{"compound": "La4Pd2Ag5 (0 0 1)", "space_group": "P2/m", "system": "8.9 Å film", "method": "HSE06 hybrid DFT", "remark": "doubtful: it includes the strain energy of another functional's geometry", "E_surf [J/m2]": 0.97}
{"compound": "CdAl4SbAs3Se", "space_group": "Pm", "method": "MACE-MPA-0 (machine-learned potential)", "ΔH_mix relative to CdAl4As4Se (R3m) and CdAl4Sb4Se (R3m) [meV atom⁻¹]": 10.33}
{"compound": "Co4Al3Ge", "space_group": "Pmmm", "method": "DFT-LDA", "D(E) averaged from about 0.4 eV below to about 0.4 eV above E_F [states/eV per atom]": 0.573, "spin polarisation in the vicinity of the Fermi level [%]": 18.71, "largest atomic spin magnetic moment [μB]": 0.416}
{"compound": "TiCoP (0 0 1)", "space_group": "Pnma", "system": "6.8 Å film", "method": "DFT (PBEsol)", "work function [eV]": 3.91}
{"compound": "Mg4Ta3TiN8", "space_group": "R-3m", "system": "neutral N-site vacancy (next to 3 Mg, 2 Ta and 1 Ti), 32-atom cell", "method": "DFT (PBEsol)", "D(E) averaged from about 0.4 eV below to about 0.4 eV above E_F [states/eV per atom]": 0.278}
{"compound": "Pt3AgCu8 (0 0 1)", "space_group": "C2/m", "system": "12.8 Å film", "method": "vdW-DF2", "remark": "doubtful", "D(E) averaged from about 0.2 eV below to about 0.2 eV above E_F [states/eV per atom]": 0.345}
{"compound": "Ge6SnSi3C6", "space_group": "Pm", "method": "PET-OMat-S+D3(BJ) (machine-learned potential)", "atomic volume [Å³/atom]": 14.0}
{"compound": "V5B2Ge", "space_group": "Fmmm", "system": "Zn dopant on a Ge site, 1 in 4", "method": "DFT (PBEsol)", "remark": "doubtful: it relaxed to a cell whose proportions differ from the given one's by over 8%", "substitution energy [eV]": 2.27}